Relaxed structures from a DFT study of Fe on Si's site at the Si core of the basal 30° Shockley partial in SiC (P63mc)

They can include metastable forms and reference structures, such as a clean host or a free molecule. Learned potentials proposed many of the starting structures, and made any amorphous part.

The defect in the dipole's cell (C448FeSi447, charge -1, net moment 3 μB), relaxed in r2SCAN:
896
Lattice="19.1785 -20.1684 -0.681 18.2296 20.1684 0.7312 0 0 12.3107" pbc="T T T"
C 20.705 -0.312 0.022
Si 11.868 0.265 0.049
Si 17.146 0.311 0.038
Si 20.819 -2.199 0.142
C 15.394 -0.33 0.092
C 17.273 -17.956 0.184
Si 20.835 -17.333 0.19
C 20.888 -15.442 0.245
C 20.896 -5.354 0.246
Si 19.106 -4.728 0.233
C 19.05 -2.834 0.164
C 24.427 -2.815 0.197
Si 15.491 -2.219 0.197
Si 26.216 -2.118 0.224
C 15.555 -15.432 0.279
Si 19.113 -14.809 0.255
C 19.142 -12.913 0.287
C 24.502 -12.927 0.312
Si 15.585 -12.288 0.322
Si 20.925 -12.29 0.289
C 15.593 -10.402 0.324
C 20.932 -10.399 0.302
Si 17.369 -9.772 0.302
Si 22.714 -9.762 0.323
C 17.362 -7.879 0.286
C 22.705 -7.863 0.319
Si 15.583 -7.261 0.3
Si 20.919 -7.243 0.286
C 15.562 -5.375 0.274
Si 13.782 -4.756 0.313
Si 24.47 -4.697 0.283
C 13.741 -2.863 0.278
Si 10.249 -2.319 0.338
C 13.808 -12.9 0.362
C 10.257 -10.391 0.428
C 26.288 -10.405 0.384
Si 12.036 -9.775 0.375
Si 28.07 -9.768 0.45
C 12.033 -7.892 0.357
Si 10.253 -7.287 0.418
Si 26.284 -7.21 0.392
C 10.249 -5.414 0.422
C 26.277 -5.305 0.362
C 28.066 -7.858 0.475
Si 8.478 -4.786 0.496
Si 29.888 -4.697 0.54
C 8.486 -2.907 0.535
C 31.67 -5.351 0.591
C 29.933 -2.81 0.599
Si 4.997 -2.222 0.648
Si 8.667 0.247 0.591
C 3.219 -2.845 0.662
Si 31.738 -2.18 0.679
C 5.074 -0.328 0.746
C 31.872 -0.288 0.826
Si 3.324 0.312 0.773
Si 35.419 0.321 0.829
Si 30.108 0.371 0.849
C 3.426 2.202 0.869
Si 7.05 2.787 0.936
C 8.848 2.114 0.989
C 30.23 2.264 1.015
Si 33.74 2.845 0.952
C 7.09 4.684 0.994
Si 5.303 5.338 0.962
Si 7.112 7.861 1.039
Si 28.486 2.943 1.119
Si 10.698 5.297 1.122
Si 32.017 5.376 1.064
C 10.69 7.211 1.123
C 28.496 4.825 1.173
Si 26.717 5.413 1.243
C 26.71 7.297 1.236
Si 12.473 7.853 1.206
Si 28.489 7.901 1.174
C 12.464 9.753 1.215
Si 24.927 10.397 1.229
C 24.928 12.28 1.224
Si 12.47 12.925 1.245
C 24.986 2.253 1.329
C 12.498 4.683 1.26
C 23.179 4.755 1.33
Si 16.078 5.349 1.331
Si 21.405 5.372 1.349
C 16.052 7.246 1.285
C 21.383 7.266 1.313
Si 17.828 7.876 1.306
Si 23.154 7.895 1.287
C 17.818 9.766 1.293
C 23.149 9.777 1.268
Si 14.248 10.391 1.261
Si 19.597 10.399 1.293
C 14.252 12.291 1.279
C 19.603 12.293 1.299
Si 17.826 12.916 1.306
Si 23.158 12.907 1.27
C 17.851 14.805 1.336
C 23.173 14.791 1.3
Si 16.078 15.44 1.333
Si 21.409 15.431 1.335
C 14.341 2.189 1.427
C 19.705 2.216 1.438
Si 12.525 2.786 1.356
Si 17.919 2.836 1.434
Si 23.224 2.864 1.383
C 17.865 4.726 1.363
C 16.131 17.335 1.392
Si 17.919 17.964 1.411
Si 19.807 0.32 1.546
Si 25.053 0.345 1.469
C 18.003 19.859 1.489
C 18.057 -0.322 1.582
C 23.315 -0.298 1.562
Si 14.453 0.298 1.605
C 19.933 -17.959 1.714
Si 18.167 -17.328 1.731
C 16.392 -2.846 1.736
C 21.724 -2.825 1.705
Si 18.15 -2.21 1.692
Si 23.498 -2.181 1.698
C 12.662 -0.352 1.697
C 18.217 -15.438 1.788
Si 16.447 -14.805 1.818
Si 21.793 -14.815 1.793
C 21.819 -12.916 1.826
Si 18.252 -12.289 1.832
Si 23.606 -12.294 1.849
C 18.26 -10.401 1.839
Si 20.039 -9.767 1.838
C 14.695 -7.88 1.848
C 20.03 -7.872 1.826
Si 18.248 -7.252 1.818
C 18.225 -5.365 1.784
C 23.578 -5.34 1.825
Si 16.441 -4.739 1.795
Si 21.781 -4.718 1.78
C 27.194 -2.736 1.833
Si 12.828 -2.235 1.809
C 16.473 -12.911 1.851
Si 12.924 -12.275 1.913
C 12.929 -10.396 1.906
C 23.61 -10.398 1.869
Si 14.702 -9.771 1.866
Si 25.393 -9.76 1.913
C 25.387 -7.851 1.921
Si 12.913 -7.267 1.884
Si 23.597 -7.231 1.864
C 12.894 -5.379 1.868
Si 11.113 -4.759 1.944
Si 27.183 -4.656 1.909
Si 9.364 -9.776 1.975
C 9.362 -7.899 1.962
Si 7.589 -7.278 2.022
Si 28.963 -7.223 2.032
C 7.597 -5.401 2.045
C 28.97 -5.323 2.048
C 11.066 -2.832 1.952
Si 5.838 -4.751 2.104
Si 7.664 -2.26 2.116
Si 29.029 -2.155 2.121
Si 32.576 -4.717 2.151
C 5.875 -2.857 2.161
C 32.628 -2.822 2.215
Si 2.346 -2.209 2.212
C 7.827 -0.368 2.194
Si 34.425 -2.198 2.257
C 2.42 -0.314 2.289
Si 0.666 0.319 2.309
Si 6.025 0.287 2.275
Si 27.564 0.541 2.297
C 29.217 -0.282 2.394
C 34.518 -0.304 2.356
Si 32.752 0.333 2.381
C 6.126 2.174 2.442
Si 4.344 2.82 2.426
C 32.851 2.222 2.489
C 4.395 4.713 2.484
Si 9.781 2.727 2.62
Si 31.098 2.868 2.551
C 9.792 4.645 2.625
C 31.131 4.758 2.613
Si 8.001 5.309 2.558
C 8.008 7.221 2.584
C 27.607 2.351 2.692
Si 29.371 5.416 2.692
C 29.379 7.298 2.706
Si 9.793 7.85 2.652
C 9.787 9.754 2.679
Si 11.569 10.394 2.744
Si 25.845 2.914 2.828
C 25.826 4.791 2.804
Si 13.396 5.329 2.801
Si 24.055 5.395 2.85
C 13.375 7.231 2.761
C 24.043 7.282 2.825
Si 15.154 7.866 2.812
Si 20.494 7.884 2.849
Si 25.819 7.9 2.779
C 15.143 9.759 2.806
C 20.485 9.771 2.831
C 25.815 9.777 2.76
Si 16.925 10.395 2.829
Si 22.262 10.402 2.811
C 11.568 12.299 2.769
C 16.93 12.292 2.841
C 22.267 12.291 2.811
Si 15.15 12.917 2.827
Si 20.494 12.915 2.838
C 11.607 2.135 2.898
C 22.35 2.231 2.945
C 15.191 4.713 2.871
C 20.525 4.737 2.9
Si 18.746 5.361 2.895
C 18.72 7.256 2.853
C 15.175 14.809 2.857
C 20.516 14.801 2.868
Si 18.747 15.436 2.884
C 18.794 17.33 2.94
C 26.032 -0.253 3.031
C 17.037 2.206 2.982
Si 15.24 2.824 2.955
Si 20.576 2.847 2.963
C 15.403 -0.334 3.137
C 20.687 -0.312 3.111
Si 17.15 0.31 3.096
Si 22.434 0.334 3.069
C 19.046 -2.835 3.246
Si 20.812 -2.199 3.222
C 17.273 -17.955 3.261
Si 20.837 -17.333 3.265
C 20.89 -15.442 3.322
Si 19.114 -14.809 3.331
C 15.563 -5.376 3.349
C 20.894 -5.355 3.326
Si 19.104 -4.729 3.312
C 13.742 -2.867 3.335
C 24.439 -2.792 3.273
Si 15.492 -2.223 3.262
Si 26.227 -2.119 3.293
Si 11.792 0.254 3.297
C 15.556 -15.431 3.357
C 13.81 -12.9 3.44
C 19.142 -12.913 3.365
C 24.5 -12.924 3.39
Si 15.586 -12.287 3.398
Si 20.926 -12.29 3.366
C 15.594 -10.402 3.399
C 20.932 -10.399 3.38
Si 17.37 -9.771 3.379
Si 22.714 -9.764 3.402
C 12.033 -7.892 3.434
C 17.362 -7.878 3.362
C 22.704 -7.865 3.398
Si 15.583 -7.261 3.377
Si 20.918 -7.244 3.365
C 26.278 -5.305 3.44
Si 13.783 -4.758 3.386
Si 24.475 -4.691 3.361
C 10.256 -10.388 3.506
C 26.287 -10.405 3.462
Si 12.036 -9.775 3.451
Si 28.07 -9.768 3.527
Si 10.252 -7.288 3.486
Si 26.283 -7.212 3.47
C 10.247 -5.416 3.493
C 28.065 -7.858 3.553
Si 8.476 -4.791 3.584
Si 29.887 -4.693 3.617
C 8.474 -2.917 3.646
Si 10.229 -2.317 3.598
C 31.668 -5.348 3.668
C 3.22 -2.844 3.733
C 29.926 -2.794 3.677
Si 4.999 -2.222 3.717
Si 31.737 -2.183 3.758
C 5.083 -0.327 3.789
Si 3.329 0.312 3.83
Si 8.594 0.262 3.841
C 31.836 -0.289 3.906
Si 35.42 0.322 3.903
C 3.429 2.202 3.944
Si 30.07 0.363 3.966
Si 7.036 2.802 4.021
Si 33.741 2.847 4.028
Si 5.3 5.343 4.04
C 8.812 2.138 4.085
C 30.201 2.247 4.092
C 7.082 4.694 4.074
Si 32.02 5.377 4.141
Si 7.111 7.86 4.117
C 10.218 -0.507 4.16
Si 28.465 2.916 4.217
C 28.483 4.797 4.241
Si 10.7 5.297 4.197
C 10.691 7.211 4.2
C 12.503 4.688 4.331
Si 26.712 5.411 4.321
C 26.71 7.294 4.312
Si 12.473 7.853 4.283
Si 28.488 7.905 4.251
C 12.464 9.753 4.293
C 23.149 9.776 4.345
Si 14.248 10.391 4.338
Si 24.927 10.398 4.306
C 24.929 12.281 4.3
Si 12.469 12.927 4.322
Si 23.158 12.908 4.345
C 24.994 2.261 4.403
Si 12.538 2.796 4.428
C 17.864 4.725 4.442
C 23.181 4.754 4.407
Si 16.077 5.348 4.409
Si 21.406 5.372 4.426
C 16.052 7.245 4.363
C 21.384 7.265 4.39
Si 17.828 7.876 4.384
Si 23.155 7.895 4.365
C 17.817 9.765 4.371
Si 19.596 10.399 4.371
C 14.251 12.292 4.357
C 19.602 12.292 4.377
Si 17.826 12.916 4.384
C 17.851 14.805 4.413
C 23.174 14.792 4.372
Si 16.078 15.44 4.41
Si 21.409 15.431 4.41
Si 25.106 0.368 4.525
C 14.357 2.191 4.499
C 19.701 2.215 4.518
Si 17.916 2.835 4.513
Si 23.223 2.864 4.458
C 16.132 17.334 4.468
Si 17.92 17.964 4.488
C 23.354 -0.289 4.61
Si 19.794 0.319 4.629
C 18.003 19.86 4.567
C 18.037 -0.32 4.666
Si 14.537 0.297 4.667
C 19.936 -17.96 4.791
Si 18.169 -17.329 4.807
C 16.381 -2.843 4.815
C 21.729 -2.821 4.779
Si 18.142 -2.209 4.771
Si 23.503 -2.174 4.773
C 12.847 -0.367 4.754
C 18.219 -15.438 4.865
Si 16.448 -14.804 4.895
Si 21.79 -14.811 4.872
C 16.473 -12.91 4.929
C 21.818 -12.914 4.904
Si 18.252 -12.289 4.909
Si 23.606 -12.294 4.928
C 18.26 -10.401 4.917
C 23.61 -10.398 4.947
Si 14.707 -9.777 4.944
Si 20.039 -9.767 4.916
C 14.705 -7.893 4.925
C 20.029 -7.872 4.905
Si 18.246 -7.252 4.896
Si 23.597 -7.23 4.94
C 12.927 -5.418 4.946
C 18.221 -5.364 4.862
C 23.58 -5.337 4.9
Si 16.436 -4.737 4.874
Si 21.783 -4.716 4.857
C 27.192 -2.733 4.907
Si 12.874 -2.261 4.883
Si 12.924 -12.275 4.988
C 12.928 -10.395 4.983
Si 25.393 -9.76 4.992
C 9.364 -7.89 5.041
C 25.387 -7.85 4.999
Si 12.93 -7.287 4.961
Si 11.154 -4.838 5.019
Si 27.184 -4.657 4.985
C 11.167 -3.009 5.021
Si 9.366 -9.772 5.053
Si 7.588 -7.279 5.101
Si 28.963 -7.223 5.108
C 7.589 -5.405 5.125
C 28.971 -5.321 5.124
Si 5.828 -4.757 5.182
Si 32.579 -4.72 5.228
C 5.843 -2.87 5.241
Si 7.601 -2.252 5.198
Si 29.017 -2.143 5.212
C 32.633 -2.825 5.288
Si 2.353 -2.209 5.289
Si 34.429 -2.199 5.331
C 7.615 -0.358 5.295
C 2.44 -0.313 5.364
C 34.522 -0.304 5.424
Si 0.676 0.318 5.385
Si 5.929 0.303 5.366
Si 32.762 0.333 5.447
C 29.153 -0.257 5.493
C 6.101 2.188 5.523
Si 4.333 2.831 5.506
C 32.848 2.223 5.559
Si 31.093 2.865 5.626
C 4.389 4.72 5.563
Si 8.003 5.31 5.635
Si 9.8 2.74 5.687
C 9.797 4.652 5.702
C 31.129 4.754 5.684
C 8.008 7.221 5.662
Si 9.793 7.849 5.73
C 27.59 2.37 5.779
Si 29.37 5.416 5.759
C 13.374 7.228 5.839
C 29.378 7.296 5.776
C 9.787 9.754 5.756
C 25.816 9.779 5.837
Si 11.569 10.394 5.822
C 11.568 12.3 5.847
C 10.244 -0.516 5.9
Si 25.837 2.926 5.91
C 25.822 4.797 5.884
Si 13.394 5.326 5.882
Si 24.053 5.398 5.929
C 18.722 7.255 5.93
C 24.042 7.284 5.902
Si 15.154 7.866 5.889
Si 20.495 7.883 5.927
Si 25.82 7.901 5.857
C 15.143 9.759 5.884
C 20.486 9.771 5.909
Si 16.925 10.394 5.907
Si 22.263 10.402 5.889
C 16.931 12.291 5.918
C 22.268 12.292 5.889
Si 15.151 12.917 5.905
Si 20.495 12.915 5.916
C 15.177 14.808 5.934
C 20.518 14.802 5.945
C 11.638 2.154 5.958
C 22.359 2.23 6.022
Si 15.236 2.823 6.036
Si 20.581 2.846 6.04
C 15.189 4.713 5.951
C 20.529 4.736 5.977
Si 18.748 5.36 5.972
Si 18.749 15.437 5.961
C 18.798 17.331 6.016
C 25.943 -0.286 6.074
Si 22.459 0.335 6.135
C 17.034 2.206 6.065
C 15.394 -0.33 6.248
C 20.706 -0.311 6.181
Si 11.868 0.265 6.204
Si 17.145 0.311 6.196
Si 27.587 0.553 6.151
C 17.273 -17.955 6.335
Si 20.835 -17.333 6.345
C 19.05 -2.834 6.321
Si 20.818 -2.199 6.299
C 15.555 -15.431 6.432
C 20.889 -15.442 6.4
Si 19.114 -14.808 6.41
C 19.142 -12.913 6.443
Si 20.926 -12.289 6.445
C 17.362 -7.878 6.441
Si 20.918 -7.243 6.442
C 15.562 -5.375 6.43
C 20.895 -5.354 6.403
Si 19.105 -4.728 6.389
Si 24.472 -4.695 6.439
C 13.741 -2.863 6.434
C 24.429 -2.801 6.351
Si 15.491 -2.219 6.353
Si 26.208 -2.137 6.366
C 13.808 -12.9 6.516
C 24.502 -12.928 6.468
Si 15.585 -12.287 6.477
C 15.593 -10.402 6.479
C 20.932 -10.398 6.458
C 26.288 -10.405 6.539
Si 12.036 -9.775 6.531
Si 17.369 -9.771 6.457
Si 22.714 -9.762 6.479
C 12.033 -7.892 6.512
C 22.705 -7.862 6.475
Si 15.582 -7.26 6.455
Si 26.284 -7.21 6.549
C 26.278 -5.301 6.518
Si 13.782 -4.756 6.469
Si 10.249 -2.319 6.493
C 10.257 -10.39 6.582
Si 28.07 -9.768 6.605
C 28.066 -7.857 6.629
Si 10.252 -7.287 6.573
C 10.249 -5.413 6.577
C 31.672 -5.35 6.745
Si 8.478 -4.786 6.651
Si 29.892 -4.696 6.692
C 8.486 -2.907 6.69
C 29.939 -2.8 6.745
Si 8.667 0.247 6.747
C 3.219 -2.845 6.817
Si 4.997 -2.222 6.803
Si 31.752 -2.189 6.832
C 5.074 -0.328 6.901
Si 3.325 0.312 6.928
C 31.885 -0.295 6.971
Si 30.144 0.347 7.043
Si 35.423 0.323 6.976
C 3.426 2.202 7.025
C 8.848 2.114 7.144
Si 7.05 2.787 7.092
Si 33.74 2.848 7.103
C 7.09 4.684 7.15
Si 5.303 5.338 7.117
C 30.207 2.246 7.168
Si 32.018 5.376 7.218
Si 7.112 7.861 7.195
Si 28.482 2.969 7.297
C 28.493 4.828 7.316
Si 10.698 5.297 7.278
C 10.69 7.211 7.279
Si 28.489 7.903 7.327
C 12.498 4.683 7.415
Si 26.713 5.417 7.402
C 16.053 7.246 7.44
C 26.71 7.297 7.39
Si 12.473 7.853 7.361
Si 23.156 7.894 7.444
C 12.464 9.753 7.37
C 17.818 9.765 7.448
C 23.149 9.776 7.423
Si 14.248 10.391 7.416
Si 19.597 10.399 7.448
Si 24.927 10.397 7.384
C 14.252 12.291 7.435
C 24.928 12.28 7.379
Si 12.471 12.925 7.4
Si 23.158 12.907 7.425
C 25.001 2.252 7.486
Si 12.525 2.786 7.512
Si 23.228 2.862 7.541
C 17.866 4.726 7.519
C 23.184 4.752 7.486
Si 16.079 5.349 7.486
Si 21.407 5.371 7.505
C 21.384 7.264 7.468
Si 17.829 7.876 7.462
C 19.603 12.292 7.454
Si 17.826 12.916 7.462
C 17.852 14.805 7.49
C 23.173 14.791 7.455
Si 16.079 15.44 7.487
Si 21.409 15.431 7.49
C 16.132 17.335 7.544
Si 25.082 0.352 7.626
C 14.34 2.189 7.582
C 19.706 2.216 7.594
Si 17.92 2.836 7.59
Si 17.921 17.964 7.564
C 18.006 19.86 7.639
C 18.06 -0.321 7.739
C 23.347 -0.297 7.703
Si 19.81 0.32 7.705
Si 18.151 -2.21 7.848
Si 14.452 0.298 7.761
C 19.932 -17.959 7.868
Si 18.167 -17.329 7.885
C 18.217 -15.439 7.942
Si 21.792 -14.815 7.949
C 18.225 -5.364 7.94
Si 21.783 -4.717 7.936
C 16.393 -2.846 7.892
C 21.73 -2.822 7.859
Si 23.505 -2.181 7.859
C 12.662 -0.352 7.852
Si 16.446 -14.805 7.973
C 16.472 -12.911 8.006
C 21.819 -12.916 7.981
Si 18.252 -12.29 7.987
Si 23.606 -12.294 8.004
C 18.26 -10.401 7.994
C 23.61 -10.398 8.024
Si 14.703 -9.771 8.021
Si 20.039 -9.767 7.994
C 14.695 -7.879 8.003
C 20.03 -7.872 7.982
Si 12.913 -7.267 8.039
Si 18.248 -7.252 7.974
Si 23.597 -7.229 8.019
C 12.894 -5.379 8.024
C 23.58 -5.335 7.98
Si 16.441 -4.739 7.951
C 27.207 -2.721 7.981
Si 12.828 -2.235 7.965
Si 12.925 -12.274 8.066
C 12.929 -10.395 8.061
Si 9.365 -9.777 8.131
Si 25.394 -9.759 8.069
C 9.362 -7.899 8.118
C 25.387 -7.849 8.077
Si 11.113 -4.759 8.1
Si 27.19 -4.652 8.063
C 11.066 -2.832 8.107
Si 7.589 -7.278 8.178
Si 28.964 -7.223 8.186
C 7.597 -5.401 8.2
C 28.974 -5.322 8.2
Si 5.837 -4.751 8.259
Si 32.58 -4.721 8.308
C 5.875 -2.857 8.317
Si 7.664 -2.26 8.272
Si 29.058 -2.159 8.292
C 7.826 -0.368 8.35
C 32.636 -2.826 8.368
Si 2.346 -2.209 8.367
Si 34.432 -2.199 8.41
C 2.42 -0.314 8.444
Si 6.025 0.287 8.43
C 34.537 -0.305 8.501
Si 0.666 0.319 8.464
Si 32.781 0.332 8.531
Si 27.652 0.548 8.524
C 29.296 -0.295 8.585
C 6.125 2.174 8.598
C 32.855 2.224 8.634
Si 4.344 2.82 8.582
C 4.395 4.713 8.64
Si 31.098 2.865 8.711
Si 8.001 5.309 8.713
C 8.008 7.221 8.739
Si 9.781 2.727 8.775
C 9.791 4.645 8.78
C 31.131 4.756 8.76
Si 29.373 5.421 8.847
Si 9.793 7.85 8.807
C 9.787 9.754 8.834
C 27.632 2.371 8.862
C 13.375 7.23 8.916
C 29.38 7.301 8.856
Si 25.82 7.9 8.937
C 25.815 9.777 8.915
Si 11.569 10.393 8.899
C 11.569 12.299 8.924
Si 25.862 2.912 8.997
C 15.191 4.713 9.026
C 25.831 4.789 8.96
Si 13.396 5.329 8.956
Si 24.059 5.393 9.009
C 18.721 7.255 9.008
C 24.044 7.281 8.98
Si 15.155 7.866 8.967
Si 20.495 7.883 9.005
C 15.144 9.759 8.961
C 20.486 9.77 8.986
Si 16.925 10.395 8.984
Si 22.262 10.401 8.966
C 16.931 12.291 8.996
C 22.267 12.291 8.966
Si 15.152 12.916 8.983
Si 20.494 12.915 8.994
C 15.178 14.808 9.012
C 20.515 14.802 9.023
Si 18.747 15.436 9.039
C 11.607 2.135 9.054
C 17.037 2.206 9.138
C 22.359 2.229 9.1
Si 15.24 2.824 9.11
Si 20.582 2.846 9.119
C 20.528 4.735 9.056
Si 18.748 5.36 9.05
C 18.794 17.33 9.095
C 26.07 -0.245 9.18
Si 22.459 0.334 9.227
C 15.403 -0.334 9.292
C 20.704 -0.311 9.263
Si 17.151 0.31 9.252
C 17.274 -17.956 9.414
Si 20.836 -17.333 9.421
C 19.05 -2.833 9.401
C 24.451 -2.787 9.428
Si 15.492 -2.222 9.418
Si 20.818 -2.198 9.379
C 15.556 -15.432 9.51
C 20.889 -15.442 9.477
Si 19.113 -14.809 9.487
C 19.142 -12.913 9.52
C 24.5 -12.924 9.545
Si 20.925 -12.29 9.522
C 20.932 -10.399 9.535
Si 17.369 -9.772 9.534
C 17.362 -7.879 9.517
Si 15.583 -7.261 9.533
Si 20.918 -7.244 9.52
C 15.563 -5.375 9.504
C 20.895 -5.354 9.481
Si 13.783 -4.758 9.541
Si 19.105 -4.728 9.468
Si 24.48 -4.687 9.517
C 13.742 -2.867 9.49
Si 26.246 -2.116 9.458
Si 11.792 0.254 9.453
C 13.808 -12.9 9.593
Si 15.585 -12.288 9.553
C 15.593 -10.402 9.554
C 26.288 -10.405 9.617
Si 12.037 -9.775 9.607
Si 22.714 -9.764 9.557
C 12.033 -7.892 9.589
C 22.704 -7.865 9.552
Si 10.252 -7.288 9.641
Si 26.285 -7.209 9.625
C 10.247 -5.416 9.648
C 26.282 -5.301 9.593
C 10.257 -10.39 9.661
Si 28.07 -9.767 9.682
C 28.066 -7.857 9.707
Si 8.476 -4.792 9.74
C 31.674 -5.354 9.824
Si 29.893 -4.702 9.773
C 8.474 -2.918 9.801
C 29.943 -2.82 9.828
Si 10.228 -2.317 9.754
C 3.219 -2.844 9.889
Si 4.998 -2.222 9.873
Si 31.75 -2.182 9.914
C 5.082 -0.327 9.945
C 31.905 -0.292 10.048
Si 3.328 0.311 9.985
Si 8.594 0.262 9.996
Si 30.149 0.347 10.13
Si 35.423 0.321 10.06
C 3.428 2.201 10.099
C 8.812 2.138 10.24
C 30.225 2.246 10.248
Si 7.036 2.802 10.177
Si 33.742 2.846 10.182
C 7.082 4.694 10.229
Si 5.3 5.343 10.196
C 10.218 -0.507 10.316
Si 32.019 5.377 10.296
Si 7.111 7.861 10.272
Si 28.487 2.924 10.395
C 28.496 4.813 10.391
Si 10.7 5.297 10.352
C 10.691 7.211 10.355
Si 12.473 7.853 10.438
Si 28.489 7.903 10.407
C 12.465 9.753 10.448
C 12.503 4.688 10.486
Si 26.718 5.409 10.483
C 16.052 7.245 10.518
C 21.384 7.265 10.546
C 26.711 7.294 10.468
Si 17.828 7.875 10.539
Si 23.155 7.895 10.521
C 17.817 9.765 10.526
C 23.149 9.777 10.5
Si 14.249 10.39 10.494
Si 19.597 10.399 10.526
Si 24.927 10.398 10.461
C 14.253 12.29 10.512
C 19.603 12.292 10.532
C 24.929 12.281 10.455
Si 12.472 12.924 10.478
Si 17.826 12.916 10.54
Si 23.158 12.908 10.5
C 23.173 14.792 10.528
C 25.005 2.261 10.562
Si 12.538 2.796 10.583
Si 23.235 2.861 10.617
C 17.864 4.725 10.597
C 23.183 4.753 10.563
Si 16.077 5.348 10.564
Si 21.408 5.371 10.581
C 17.852 14.805 10.569
Si 16.078 15.44 10.567
Si 21.409 15.431 10.565
C 16.131 17.335 10.625
Si 17.92 17.964 10.644
Si 25.151 0.37 10.718
C 14.357 2.191 10.654
C 19.703 2.215 10.671
Si 17.917 2.834 10.667
C 18.005 19.859 10.723
C 18.041 -0.32 10.818
C 23.377 -0.288 10.769
Si 14.537 0.297 10.822
Si 19.8 0.319 10.782
C 19.935 -17.96 10.947
C 21.735 -2.82 10.934
Si 18.144 -2.209 10.926
Si 23.515 -2.173 10.936
C 12.847 -0.367 10.909
Si 18.167 -17.33 10.964
C 18.217 -15.439 11.021
Si 21.789 -14.811 11.027
C 18.221 -5.364 11.017
Si 16.437 -4.737 11.029
Si 21.786 -4.715 11.012
C 16.382 -2.842 10.97
Si 12.873 -2.261 11.039
Si 16.446 -14.805 11.051
C 16.472 -12.911 11.084
C 21.818 -12.914 11.059
Si 12.924 -12.276 11.145
Si 18.251 -12.29 11.065
Si 23.606 -12.294 11.083
C 12.929 -10.395 11.139
C 18.26 -10.401 11.072
C 23.61 -10.398 11.102
Si 14.707 -9.777 11.099
Si 20.038 -9.768 11.071
Si 25.394 -9.759 11.146
C 14.706 -7.893 11.081
C 20.029 -7.872 11.059
Si 12.93 -7.287 11.117
Si 18.246 -7.252 11.051
Si 23.598 -7.23 11.093
C 12.927 -5.418 11.101
C 23.581 -5.34 11.052
Si 27.187 -4.648 11.143
C 27.2 -2.729 11.066
Si 9.366 -9.773 11.209
C 9.365 -7.891 11.196
C 25.388 -7.85 11.153
Si 11.154 -4.838 11.174
C 11.167 -3.009 11.176
Si 7.588 -7.279 11.257
Si 28.963 -7.223 11.265
C 7.589 -5.406 11.28
C 28.972 -5.324 11.28
Si 5.828 -4.757 11.338
Si 32.578 -4.719 11.386
C 5.843 -2.87 11.396
C 32.633 -2.825 11.449
Si 7.601 -2.252 11.353
Si 2.353 -2.209 11.445
Si 29.044 -2.133 11.357
C 7.614 -0.358 11.45
Si 34.428 -2.199 11.491
C 2.438 -0.314 11.521
Si 0.674 0.317 11.543
Si 5.928 0.303 11.521
C 29.309 -0.317 11.592
C 34.531 -0.305 11.587
Si 32.772 0.33 11.612
C 6.101 2.188 11.678
C 32.858 2.223 11.716
Si 4.333 2.831 11.661
C 4.388 4.72 11.718
Si 9.8 2.74 11.843
Si 31.104 2.869 11.784
C 31.132 4.759 11.839
Si 8.003 5.31 11.79
C 8.008 7.221 11.817
C 27.613 2.437 11.931
C 9.797 4.652 11.857
Si 29.37 5.414 11.921
C 29.379 7.297 11.935
Si 9.793 7.849 11.885
C 9.787 9.754 11.911
C 25.818 4.801 12.04
Si 13.394 5.326 12.037
C 13.374 7.228 11.995
Si 15.154 7.865 12.045
Si 25.819 7.9 12.013
C 15.143 9.758 12.039
C 25.816 9.779 11.993
Si 11.569 10.393 11.977
Si 22.263 10.402 12.044
C 11.569 12.299 12.002
C 22.268 12.292 12.044
C 10.244 -0.516 12.056
C 11.638 2.154 12.113
Si 25.864 2.916 12.07
C 15.189 4.713 12.107
C 20.528 4.736 12.132
Si 18.748 5.36 12.127
Si 24.055 5.399 12.085
C 18.721 7.255 12.085
C 24.04 7.287 12.058
Si 20.495 7.884 12.082
C 20.486 9.771 12.064
Si 16.925 10.394 12.062
C 16.931 12.291 12.074
Si 15.151 12.917 12.061
Si 20.495 12.915 12.071
C 15.177 14.808 12.09
C 20.517 14.803 12.101
Si 18.748 15.437 12.117
C 17.035 2.206 12.219
C 22.358 2.229 12.175
Si 15.237 2.823 12.19
Si 20.581 2.845 12.194
C 18.797 17.331 12.173
C 25.899 -0.309 12.307
Si 22.461 0.333 12.292
Fe 27.665 0.501 12.259
